First-principles data

Task: estimate the HSE06 hybrid DFT result for a near-interface Si dangling-bond defect (two Ge neighbors, one O neighbor) in HfO2/SiO2/strained Si0.75Ge0.25(001) (lattice-matched in plane to Si) (0.4 Å into the Si0.75Ge0.25 from interface 4, the lower (001) face of Si0.75Ge0.25 against SiO2, total charge -1, reaction: Si-H → bare Si + H in a nearby bond) (remark: one path at one site in one model; the bonds that change differ from those named; this method missed its lab check).
Answer: energy of the transition state relative to the neutral passivated site alone and an electron at the conduction edge of Si0.75Ge0.25 2.41 eV and energy of the final state relative to the neutral passivated site alone and an electron at the conduction edge of Si0.75Ge0.25 1.76 eV